Calculated properties

| crystal | case | functional | remark | result |
|---|---|---|---|---|
| β-Si3N4(0001) surface terminated with 6.0 NH2 and 6.0 NH per nm² | band of the C-H stretch of CH3 bonded to N (the 3rd highest in wavenumber of 4 such; one mode per cell) at the reacting site after the step N-H* + Hf(NEtMe)4 → N-Hf(NEtMe)3* + HNEtMe, 1.5 nm² supercell | r2SCAN+rVV10 | not checked against measurements; the product may have lower forms | infrared intensity (per cell, field normal to the surface) 36 km/mol |
| amorphous SiO2 with a surface OH density of 4.1 nm⁻² | band of the O-H stretch of hydrogen-bonded OH bonded to Mo and Si (one mode per cell) at the reacting site before the step O-H* + O-MoCl4* → (O)2MoCl3* + HCl (earlier: MoCl5 binds at O-H and loses Cl as HCl), 1.5 nm² supercell | r2SCAN+rVV10 | not checked against measurements; one small patch, and a learned potential made the glass | infrared intensity (per cell, field normal to the surface) 1.6 km/mol |
| AlN(10-10) with 1 ML NH2 atop surface Al and 1 ML H atop surface N (one per site) | band of the scissor of NH2 bonded to Al (4 modes per cell) at the reacting site after the step N-H* + HfCl4 → N-HfCl3* + HCl, 0.9 nm² supercell | HSE06-D3(BJ) | not checked against measurements; the product may have lower forms | infrared intensity (per cell, field normal to the surface) 41 km/mol |
| Ge(100)-(2×1) with coadsorbed OH and H (one pair per dimer, all OH along one edge of the dimer row) | band of the Ge-H stretch of GeH bonded to three Ge (one mode per cell) at the reacting site after the step O-H* + Hf(NMe2)4 → O-Hf(NMe2)3* + HNMe2, 1.3 nm² supercell | r2SCAN+rVV10 | not checked against measurements; this method's intensities are noisy on Si and Ge, and weak ones by twofold or more; the product may have lower forms | infrared intensity (per cell, field normal to the surface) 16 km/mol |
| silicon (001) (clean, 2x1 reconstruction) | band of the Si-Si stretch of SiH2 bonded to Si (one mode per cell) at the reacting site after the step Si2H6(g) → Si2H5* + H* (at the two atoms of one dimer (bare Si and bare Ge)), 2.4 nm² supercell | PBEsol | not checked against measurements; the product may have lower forms; rough, from few k-points | infrared intensity (per cell, summed over both in-plane directions) 4.6 km/mol |
| hydroxyl-terminated monoclinic HfO2(-111) with 2.3 terminal and 2.3 bridged OH per nm² | band of the O-H stretch of OH bonded to two Hf (the lower in wavenumber of 2 such; one mode per cell) at the reacting site after the step O-HfCl3* + H2O → O-HfCl2(OH)* + HCl (earlier: HfCl4 binds at O-H and loses Cl as HCl), 1.3 nm² supercell | PBEsol | not checked against measurements; the product may have lower forms | infrared intensity (per cell, field normal to the surface) 0.2 km/mol |
| hydroxylated α-Al2O3(0001), with 15.3 bridging OH per nm² | band of the O-H stretch of OH bonded to two Al (one mode per cell) at the reacting site after the step O-H* + SiH3(NSi2H6) → O-SiH3* + disilazane, 1.4 nm² cell | r2SCAN+rVV10 | not checked against measurements; the product may have lower forms | infrared intensity (per cell, field normal to the surface) 52 km/mol |
| Mo(110) (clean) | band of the in-plane vibration of H bonded to three Mo (the higher in wavenumber of 2 such; one mode per cell) at the reacting site before the step Cl* + H* → HCl (earlier: HCl dissociates at a bond to H), 1.1 nm² supercell | rev-vdW-DF2 | not checked against measurements | infrared intensity (per cell, field normal to the surface) 0.2 km/mol |